Calculated properties

When the etch step CH3F(g) → CH3 (on 2 Cu) + F (on 2 Cu) (CH3F breaking its C-F bond) on bare Cu(100) surface (periodic surface cell, 1.01 nm² in area) is calculated with rev-vdW-DF2//r²SCAN+rVV10 (remark: not checked against measurements), the E_ads before reaction (negative = bound) is -0.18 eV and the reaction energy from the separated reactants to the product is -0.64 eV.
When Pd2In3 [#164] (Fuchs–Sondheimer p = 0, no grain-boundary scattering, averaged over orientations) is calculated with r²SCAN + a Boltzmann size-effect model (remark: not checked against measurements; its bulk resistivity comes from a calculation that missed its lab check), the ρ_film (5 nm, 295 K) is 23.2 uOhm cm, the ρ_film (10 nm, 295 K) is 16.5 uOhm cm, the ρ_film (20 nm, 295 K) is 12.8 uOhm cm and the ρ_film (50 nm, 295 K) is 10.4 uOhm cm.
We ran RPBE//r²SCAN+rVV10 on the etch step (*Si)2GeCl2 + Cl(g) → (*Si)GeCl3 + *Si• (Cl• breaking the Ge-Si back bond, from the Ge side; once the site has reacted with 1 Cl2) on Cl-terminated Si0.5Ge0.5(100)-(2×1) surface with one Cl per dimer atom (Ge site, starting bonds (Å): Cl 2.14, Cl 2.24, Si 2.37, Si 2.46, cell 1.22 nm²) (remark: r2SCAN+rVV10 missed its lab check on barriers; includes the strain of a crowded layer; its electronic state is in doubt; one random arrangement of the alloy; semilocal DFT tends to lower or remove radicals' barriers; the etchant has already bound at the start; the path was followed in a higher electronic state; the saddle covers only part of the step; the saddle may be that of another motion) and found that its reverse reaction barrier is 0.62 eV.
We ran RPBE//rev-vdW-DF2 on the reaction MoO(NH3)Cl* → MoO(NH2)Cl* + H* on Mo/N-terminated β-Mo2N(001) and found that its energy barrier for the surface reaction from the adsorbed initial state is 1.37 eV.
We ran scalar-relativistic LDA on a free pair of neutral boron and selenium atoms (head-on impact, CM-frame energies, lowest electronic state obtained) (remark: not checked against measurements) and found that its distance of closest approach at 1000 eV is 0.3516 Å and its distance of closest approach at 3000 eV is 0.2109 Å.
We ran B2GP-PLYP-D3(BJ)//ωB97X-D3(BJ) on the gas-phase dissociation ReO(NMe2) → ReO + NMe2 (remark: not checked against measurements; a ground state's spin is unsure; lacks the spin-orbit correction) and found that its D_0 is 4.11 eV.
We ran scalar-relativistic r²SCAN on an isolated pair of neutral Br and Re atoms (lowest electronic state found, the interaction energy over the bare nuclei's repulsion) (remark: not checked against measurements) and found that its Coulomb screening function at an internuclear distance of 0.8 Å is 0.0114, its Coulomb screening function at an internuclear distance of 0.9 Å is 0.00795 and its Coulomb screening function at an internuclear distance of 1 Å is 0.00557.
When 2H-stacked MoSe2 (P63/mmc) in which arsenic substitutes for 2.08% of the selenium atoms (impurity density 6.7×10²⁰ cm⁻³) (layered bulk crystal, periodic neutral dopants, pristine r2SCAN+rVV10 cell, no SOC) is calculated with TASK on r²SCAN+rVV10 geometries (remark: not checked against measurements), the EV(doped) − EV(undoped) with the host cores aligned is 0.089 eV, the retained spectral weight at the valence band maximum (VBM) is 94 %, the projection of the VBM state onto As is 3.1 %, the conduction-band shift ΔEc relative to the undoped crystal, aligned at the host cores is 0.024 eV, the CBM spectral weight is 98 % and the As contribution to the conduction band minimum is 0.1 %.
When V_O in θ-aluminium oxide (charge -1, spin 1/2, on the O site with 3 Al at a mean 1.79 Å, about Cs symmetry, nucleus: O with 4 Al at 1.88 to 1.98 Å, 4.4 Å from the atom with the most spin, mean of 2 alike) is calculated with DD-PBE0 on HSE06 geometries, the ¹⁷O isotropic hyperfine coupling constant is -38.3 MHz, the axial component of the ¹⁷O hyperfine tensor, (A∥ − A_iso)/2 is -3.57 MHz, the ¹⁷O NQCC is -0.46 MHz and the net unpaired spin inside the atomic Voronoi polyhedron is 0.032 electrons.
We ran r²SCAN+rVV10 on the reaction Si-O + NH3 → Si-NH2 + H-O of one molecule with one Si-O bond in porous organosilicate glass (SiCOH) with two methyl groups to three Si (modelled as Si27C18O45H54) (at one 1.63 Å bond picked as typical, with the attacked Si bonded to 4 O, and the leaving O to 2 Si at an angle of 137° to the bond) (remark: this method missed its lab check on reaction energies; the glass is a bond-switching model) and found that its ΔE_rxn (vs. free molecule + empty glass, negative = favourable) is 0.43 eV.
We ran r²SCAN-D4//ωB97X-D3(BJ) on the gas-phase dissociative electron attachment e⁻ + [AlH3]2 → AlH3⁻ + AlH3 (remark: not checked against measurements) and found that its thermodynamic energy threshold E_thr at 0 K is 1.02 eV.
When the reaction O-H* + Ru(tmm)(CO)3 → O-Ru(CO)3(tmm·H)* (Ru(tmm)(CO)3 = tricarbonyl(trimethylenemethane)ruthenium) on amorphous InGaZnO4 with 6.9 OH/nm² (1.16 nm² of surface per supercell) is calculated with r²SCAN+rVV10 (remark: not checked against measurements; one patch of a glass that a learned potential made; the slab has a lower form), the E(adsorbed products) − E(separated reactants) is -0.78 eV.
When the Ti_Hf–N_i pair in monoclinic hafnium dioxide [#14] (defect charge -1, O site with CN = 3, C1 point symmetry) is calculated with r2SCAN meta-GGA (remark: the structure may be metastable in r2SCAN), the N–O bond length at the defect is 1.458 Å and the total spin magnetic moment is 0 μ_B.
We ran RPBE on a single Ir adatom on fcc Co(111) (remark: the same calculation in r2SCAN+rVV10 missed its lab check on metal adatoms) and found that its E_ads (vs. isolated atom, negative = bound) is -5.087 eV.
We ran PBEsol ΔSCF on HSE06 geometries on an O atom (bonded to 2 Si at 1.61 to 1.65 Å with an angle of 135°; 3.3 Å from the defect's centre; 0.5 Å into the amorphous SiO2 from the interface) at a Si dangling bond (backed by three Si, a centre of the Pb family) (charge 0; spin moment 1 μB; 1.0 Å into the Si from the interface) in a stack of SiO2 on Si(110) (remark: atoms' shifts narrowly missed their lab check; one small model of the interface; the mean of any spin-split line) and found that its O 1s binding energy shift relative to the average inside the defect-free amorphous SiO2 is -1.03 eV.
We ran r²SCAN+rVV10 on one cadmium atom on an unsupported 1H-WS2 monolayer with a pair of sulfur vacancies stacked directly above one another in the two faces (remark: not checked against measurements) and found that its penetration barrier through the sheet from the landing site is 4.98 eV.
When the reaction O-H* + MoOCl4 → O-MoOCl3* + HCl at a full inhibitor layer of bis(dimethylamino)dimethylsilane (bound by SiMe2(NMe2)2 + H* → SiC4H12N* + C2H7N; 2.1 per nm²) on amorphous SiO2 with 4.1 OH per nm² (1.45 nm² cell) is calculated with r²SCAN+rVV10 (remark: not checked against measurements; one patch of a glass that a learned potential made; the adsorbed precursor is ionized, so this holds only at about one per cell; the slab has a lower form), the activation barrier relative to the adsorbed state is 1.15 eV.
We ran HSE06 hybrid DFT on Ge_Hf in ordered Hf0.5Zr0.5O2 [#2] (alloy with an ordered atomic arrangement) (remark: the carriers may be the host's own; a charge may not be stable; the host's gap may be too narrow) and found that its ε(+2/0) − Ev is 0.95 eV and its Ec − ε(+2/0) is 4.50 eV.
We ran r2SCAN meta-GGA on an O atom (bonded to 4 In; 3.82 Å from the defect) at an O vacancy (charge +2; the missing O was bonded to 3 In; nearest metals In at 2.2 Å, In at 2.4 Å, In at 2.6 Å, In at 3.2 Å and Zn at 3.3 Å) in amorphous In-Zn mixed oxide with a molar In-to-Zn ratio of 2:1 (remark: such values missed their lab check; a learned potential made the glass) and found that its ¹⁷O quadrupole coupling constant (C_Q) is 1.88 MHz and its electric field gradient asymmetry parameter is 0.36.
When a vacant N site near the interface of Si3N4 on both polar faces of GaN (3.9 Å into the GaN from interface 1 (Ga-face (0001) GaN against Si3N4), site bonded to 4 Ga) is calculated with r2SCAN meta-GGA (remark: one site in one model; one charge is only metastable; the same calculation in HSE06 missed its lab check), the +3/+2 trap level above the GaN valence band edge is -0.06 eV, the +3/+1 trap level above the GaN valence band edge is -0.08 eV, the +2/+1 trap level above the GaN valence band edge is -0.09 eV and the 0/-1 trap level above the GaN valence band edge is 2.51 eV.
When TiO2 with a rutile-type crystal structure ((100) film clamped to the lattice of IrO2, space group Pnn2) is calculated with DFT (PBEsol) (remark: not checked against measurements), the lowest zone-centre optical mode frequency (24-atom cell, LO–TO splitting neglected) is 70 cm^-1 and the ω_max(Γ) (optical modes, 24-atom cell, no LO-TO splitting) is 842 cm^-1.
When an O atom (neighbours Zn at 2.05 Å (which has 4 O), Zn at 2.08 Å (4 O), In at 2.17 Å (3 O), In at 2.22 Å (6 O); 3.12 Å from the defect) at an O vacancy (charge +1; the missing O was bonded to 2 In and 1 Ga; nearest metals In at 1.5 Å, Ga at 2.6 Å, In at 2.7 Å, Zn at 3.2 Å and In at 4.7 Å) in amorphous In-Ga-Zn oxide (In:Ga:Zn = 4:1:1) is calculated with LAK on r²SCAN geometries (remark: not checked against measurements; a learned potential made the glass; this form is never the stable one in HSE06), the Fermi contact coupling A_iso of ¹⁷O is -49.1 MHz, the ¹⁷O hyperfine principal value (smallest in magnitude) is -37.9 MHz, the ¹⁷O hyperfine coupling Ayy (intermediate-magnitude principal value) is -38.3 MHz and the largest-magnitude ¹⁷O A-tensor principal component is -71.2 MHz.
We ran rev-vdW-DF2 on solid B3N3H3Br3 (SMILES BrB1NB(Br)NB(Br)N1) (molecular crystal, space group Pnma, 4 formula units per primitive cell) (remark: this method missed its lab check on differences between like compounds; melting and decomposition are ignored; this functional's sublimation energies depend on the pseudopotentials) and found that its log10 of the 25 °C saturation vapor pressure in Pa is -1.2, its log10 of the 50 °C saturation vapor pressure in Pa is 0.0, its log10 of the 100 °C saturation vapor pressure in Pa is 1.9, its log10 of the 150 °C saturation vapor pressure in Pa is 3.4 and its sublimation temperature at 1 Torr vapor pressure is 379 K.
When Si–C bond cleavage in the SiC or SiCO cluster model Si(OH)3-CH2SiH3 by OH⁻ in aqueous solution (explicit solvation by 2 further H2O, 1 mol dm⁻³ etchant, by an associative mechanism) is calculated with LC-ωPBE-D3(BJ)/SMD//B3LYP-D4 (remark: this method missed its lab check), the Gibbs energy of activation at 25 °C taken as the largest increase from the reactants or any preceding minimum is 109.7 kJ/mol and the log10(k_Eyring/s⁻¹) per bond at 25 °C with 1 mol/L etchant is -6.4.
We ran DFT (PBEsol) on V_Sn in tetragonal rutile stannic oxide (net charge -4 e) (remark: a lower structure may have been missed; this charge state may not be the stable one) and found that its oxygen–vacancy separation for the 2 closest oxygen atoms is 2.11 Å and its distance from the vacancy site to the 3rd–6th closest O atoms is 2.23 Å.
We ran B2GP-PLYP-D3(BJ)//ωB97X-D3(BJ) on the gas-phase dissociation tBuCOOH → (CH3)3CCO + OH (parent molecule: pivalic acid) (remark: not checked against measurements) and found that its D_0 is 4.52 eV.
We ran HSE06 (relaxed in HSE06) on a single H trapped at an O vacancy in amorphous In–Zn–O with an In:Zn cation ratio of 5:1 (remark: a learned potential made the glass; not checked against measurements) and found that its spread (1σ) over sites in the reaction energy per H of H2 gas filling the vacancy, with charge +2 empty and +1 filled and the Fermi energy at the CBM is 0.51 eV and its spread (1σ) over sites in the reaction energy per H of H2 gas filling the vacancy, with charge 0 empty and +1 filled and the Fermi energy at the CBM is 0.60 eV.
We ran a collision-limit estimate on ωB97M-V//PBE0-D3(BJ) on the gas-phase reaction Rh(dmap)3 → Rh(dmap)2 + dmap (dmap: 1-dimethylamino-2-propoxo) (remark: not checked against measurements) and found that its log10 of the upper limit to the high-pressure-limit rate constant (s⁻¹) at 200 °C is 0.9, its log10 of the upper limit to the high-pressure-limit rate constant (s⁻¹) at 300 °C is 4.7 and its log10 of the upper limit to the high-pressure-limit rate constant (s⁻¹) at 400 °C is 7.4.
When an ordered monolayer of the alkene C13H26 (Si-H* + R-CH=CH2 → Si-CH2CH2R*, R = undecyl) on H–Si(111) (one H on each surface Si) (2-molecule cell, 5.21 molecules/nm²) is calculated with r²SCAN+rVV10 on rev-vdW-DF2 geometries (remark: this kind of calculation missed its lab check; such changes were mostly too negative), the change in work function after coating, taken as the vacuum-level step with band bending neglected is -0.82 eV.
When an O atom (bonded to 4 In; 3.71 Å from the defect) at an O vacancy holding one H (charge +1; as H on metal; the missing O was bonded to 3 In and 1 Ga; nearest metals Ga at 1.7 Å, In at 2.2 Å, In at 2.5 Å, Ga at 3.3 Å and In at 3.4 Å) in amorphous In-Ga mixed oxide with a molar In-to-Ga ratio of 3:1 is calculated with r2SCAN meta-GGA (remark: such values missed their lab check; a learned potential made the glass), the ¹⁷O quadrupole coupling constant (C_Q) is -2.51 MHz and the electric field gradient asymmetry parameter is 0.45.
When Cr3Si-type triniobium aluminide is calculated with r2SCAN meta-GGA (remark: not checked against measurements; the lattice has imaginary phonons at 295 K in one or more functionals), the total Fermi surface area, summed over both spins is 40.5 Å⁻², the mean Fermi velocity vF is 3.03 ×10⁵ m/s and the Fermi-level DOS per atom is 1.70 states/(eV atom).
When the Σ3 (55-7)/(-1-13)[1-10] asymmetric tilt grain boundary in diamond-cubic C is calculated with r2SCAN meta-GGA (remark: a lower structure may exist; may depend on the cell's size), the radius of the largest empty sphere, measured to the nearest atom center is 1.91 Å.